First-principles data

According to PET-OMat-S (machine-learned potential), Ga substituting for In (site 4 of 4) in In2BAs3 [P3m1] (1 in 16) has a substitutional energy of -0.48 eV.
At the MACE-MPA-0 (machine-learned potential) level, the (110) face of CoPtSi [F-43m] (3.9 Å thick layer) shows a surface energy of 1.70 J m⁻².
According to DFT-LDA, the (100) face of S3Sr [Aea2] (16.9 Å thick layer) (remark: doubtful: it includes the strain energy of another functional's geometry) has a surface energy of 0.39 J m⁻².
According to r2SCAN meta-GGA, CuF6K2Na elpasolite has a largest on-site spin moment of 1.163 Bohr magnetons.
According to rev-vdW-DF2, ZrPtAl [P-62m] (remark: doubtful: it includes the strain energy of another functional's geometry) has an E_form of -1.07 eV/atom.
At the DFT-LDA level, the (001) face of Al2GeLa8 [C2/m] (13.4 Å thick layer) shows a density of states within about 0.2 eV of the Fermi energy of 1.141 states/eV per atom.
According to r2SCAN meta-GGA, a substitutional Ga impurity at the In site (site 2 of 2) in In3Mg12Rh [P4/mmm] (1-in-6 replacement) has an a of 4.399 Å, a cell parameter along the c axis of 17.10 Å, a mean distance between the dopant and its 12 nearest neighbours of 3.092 Å and a volumetric strain based on volume per atom of -1.214 %.
At the PET-MAD-S 1.6 (machine-learned potential) level, the (100) face of InLaMgZn2 [I-4m2] (8.8 Å thick layer) shows a surface energy of 1.11 J m⁻².